{"formula": "Ti3Mo2Si2C7", "sg": "R3m, no. 160", "xc": "SevenNet-0 (machine-learned potential)", "lowest q = 0 optical phonon frequency ν_opt (minus sign if imaginary) [cm-1]": 31.99}